Calculated properties

| Crystal | Space group | Case | Method | Theoretical band gap [eV] |
|---|---|---|---|---|
| VNbTa$_2$O$_{10}$ | Pm, No. 6 | +1.5% uniaxial strain along [001], other dimensions held | DFT (PBE) | 1.5 |
| NbReCo2P2 | Pmn21 | - | DFT-LDA | 0.0 |
| YAlSi2O7 | C2 | - | DFT (PBE) | 4.8 |
| AgCu$_3$Br$_4$ | P$\bar{4}$3m, No. 215 | - | DFT-LDA | 0.8 |